{"formula": "bare cubic TaN(100), distorted", "case": "Mo atom (bonded to 6 F, and to N of the surface) of intact adsorbed MoF6, coverage 0.65 per nm²", "xc": "RPBE ΔSCF on r²SCAN+rVV10 geometries", "remark": "not checked against measurements; the thin slab distorts; the surface is metastable, as it has a lower form; the slab is probably too thin, so it may be 0.4 eV off; at best metastable, as a reacted form is lower; less sure for a transition metal in a compound", "ΔEB(Mo 3d5/2) relative to Mo bound to 6 F in MoF6(g), with the adsorbate-free work function φ added to the Fermi-referenced EB [eV]": -9.79}